DFT results

Task: estimate the rev-vdW-DF2 result for a (110) film of Ba2MgAu (about 8 Å thick (on the ordered crystal's own axes), with Ni for the outermost Au).
Answer: density of states within about 0.2 eV of the Fermi level 1.064 states/eV per atom

Task: estimate the PBEsol result for a (10-10) film of Ti2WO6 (slab thickness of about 13 Å, surface indexed in the ordered cell).
Answer: density of states within about 0.2 eV of the Fermi level 0.567 states/eV per atom and largest spin moment on one atom 0.000 μB

Task: estimate the r²SCAN+D3(BJ)-ATM result for the (0001) surface of CaMg3Cu3 (P63/m) (10.6 Å film).
Answer: density of states within about 0.2 eV of the Fermi level 0.409 states/eV per atom

Q: What does SOGGA give for the (10-10) face of hexagonal Al6CoGe2 (P-62m, no. 189) (5.7 Å thick film)?
A: The density of states within about 0.2 eV of the Fermi level is 0.448 states/eV per atom.

Q: What does r2SCAN give for a (001) film of Sn3Pd4Mg2 (~9 Å thick ({0001} of the parent hexagonal lattice))?
A: The density of states within about 0.2 eV of the Fermi level is 0.627 states/eV per atom.

Task: estimate the PBEsol result for the (001) face of orthorhombic Mo2WSi6 (Fmmm, no. 69) (20.3 Å thick film).
Answer: density of states within about 0.2 eV of the Fermi level 0.276 states/eV per atom

Task: estimate the PBEsol result for the (001) face of tetragonal Sn2Ca4N (I41/amd, no. 141) (21.5 Å thick film).
Answer: density of states within about 0.2 eV of the Fermi level 0.573 states/eV per atom

Q: What does r2SCAN give for the (110) face of cubic AlCuRh2 (Fm-3m, no. 225) (10.4 Å thick film) (remark: doubtful)?
A: The density of states within about 0.2 eV of the Fermi level is 0.842 states/eV per atom.

Q: What does vdW-DF3-opt1 give for Ta4Ru5Zn (P4/mmm) (remark: doubtful)?
A: The density of states within about 0.2 eV of the Fermi level is 0.853 states/eV per atom.

Q: What does PBEsol give for the (110) face of monoclinic Zr5NO2 (C2/c, no. 15) (9.8 Å thick film)?
A: The density of states within about 0.2 eV of the Fermi level is 0.684 states/eV per atom.

Q: What does r2SCAN give for B2 CdDy?
A: The density of states within about 0.2 eV of the Fermi level is 4.612 states/eV per atom, the mean Fermi velocity is 0.987 10⁵ m/s, the spin polarisation near the Fermi level is -83.28 % and the largest spin moment on one atom is 4.725 μB.

Task: estimate the HSE06 result for the (101) face of tetragonal GaTi3C (P4/mbm, no. 127) (11.8 Å thick film).
Answer: density of states within about 0.2 eV of the Fermi level 0.464 states/eV per atom

Task: estimate the PBEsol result for a (110) film of MoO2 (with a thickness of about 10 Å).
Answer: density of states within about 0.2 eV of the Fermi level 0.429 states/eV per atom

Task: estimate the PBEsol result for tetragonal Sc4AsSe3 (I4/mmm, no. 139).
Answer: density of states within about 0.2 eV of the Fermi level 0.483 states/eV per atom

Task: estimate the r²SCAN+rVV10+SOC result for tetragonal La3GeN (P4/mbm, no. 127).
Answer: density of states within about 0.2 eV of the Fermi level 0.790 states/eV per atom

Task: estimate the PBEsol result for a (10-10) film of V2Nb4C3 (film thickness ca. 9 Å, Miller–Bravais indices {11-20} in the hexagonal parent, W substitution at the outermost Nb positions).
Answer: density of states within about 0.2 eV of the Fermi level 0.712 states/eV per atom, spin polarisation near the Fermi level -1.93 % and largest spin moment on one atom 0.440 μB

Task: estimate the HISS result for a (101) film of Ag6Al (about 9 Å thick ({771} on the underlying cubic axes), with Cu for the outermost Ag) (remark: doubtful).
Answer: density of states within about 0.2 eV of the Fermi level 0.236 states/eV per atom

Task: estimate the HISS result for the (110) surface of PaO2 (Fm-3m) (9.5 Å film).
Answer: density of states within about 0.2 eV of the Fermi level 0.547 states/eV per atom

Q: What does EV93 give for the (100) face of tetragonal Ti3ZrN4 (I4/mmm, no. 139) (10.8 Å thick film)?
A: The density of states within about 0.2 eV of the Fermi level is 0.438 states/eV per atom.

Task: estimate the PBEsol result for a (100) film of SrMgAg (about 8 Å thick (on the ordered crystal's own axes)) (remark: doubtful).
Answer: density of states within about 0.2 eV of the Fermi level 0.616 states/eV per atom

Q: What does HSE06 give for orthorhombic Np (Pnma, no. 62)?
A: The density of states within about 0.2 eV of the Fermi level is 1.151 states/eV per atom.

Q: What does MS-B86bl give for tetragonal AgScLa2 (P4mm, no. 99)?
A: The density of states within about 0.2 eV of the Fermi level is 1.386 states/eV per atom and the mean Fermi velocity is 2.757 10⁵ m/s.

Task: estimate the HSE06 result for the (001) face of tetragonal Co2Ge (P4/nmm, no. 129) (5.8 Å thick film).
Answer: density of states within about 0.2 eV of the Fermi level 0.309 states/eV per atom, spin polarisation near the Fermi level 27.50 % and largest spin moment on one atom 1.803 μB

Q: What does HSE06 give for the (001) face of monoclinic InCuMg4 (C2/c, no. 15) (9.9 Å thick film)?
A: The density of states within about 0.2 eV of the Fermi level is 0.360 states/eV per atom.

Task: estimate the r²SCAN+SOC result for the (110) face of tetragonal Zn5NbZr4 (P4/mmm, no. 123) (7.1 Å thick film).
Answer: density of states within about 0.2 eV of the Fermi level 0.947 states/eV per atom

Task: estimate the BEEF-vdW result for a (100) film of LaAuGaAl2 (about 9 Å thick ({100} on the underlying tetragonal axes), with Sn for the outermost Al).
Answer: density of states within about 0.2 eV of the Fermi level 0.417 states/eV per atom

Q: What does HSE06 give for rhombohedral GaZr2N (R3m, no. 160)?
A: The density of states within about 0.2 eV of the Fermi level is 0.310 states/eV per atom and the mean Fermi velocity is 5.729 10⁵ m/s.

Q: What does HSE03 give for rhombohedral Ni2PtSi4 (R-3m, no. 166)?
A: The density of states within about 0.2 eV of the Fermi level is 0.226 states/eV per atom.

Task: estimate the r2SCAN result for the (001) face of orthorhombic NiYGe2 (Cmcm, no. 63) (8.3 Å thick film).
Answer: density of states within about 0.2 eV of the Fermi level 0.420 states/eV per atom

Q: What does PBEsol give for a (0001) film of Cu3YMg3 (around 9 Å in thickness, indices relative to the ordered structure's axes, outermost Mg exchanged for Zn)?
A: The density of states within about 0.2 eV of the Fermi level is 0.442 states/eV per atom.

Task: estimate the SG4 result for CaPtSn (P-62m).
Answer: density of states within about 0.2 eV of the Fermi level 0.446 states/eV per atom

Q: What does optB88-vdW give for a (010) film of CuPt6Co5 (~11 Å thick ({110} of the parent tetragonal lattice), outermost Co replaced by Ir)?
A: The density of states within about 0.2 eV of the Fermi level is 1.288 states/eV per atom, the spin polarisation near the Fermi level is -14.30 % and the largest spin moment on one atom is 1.789 μB.